Crystal	Functional	Remark	Reaction energy E_rxn, non-interacting separate adsorbates [eV]
CHCHCH* → C2H2* + CH* on Mo(110)	r2SCAN+rVV10//rev-vdW-DF2	not checked against measurements	-1.32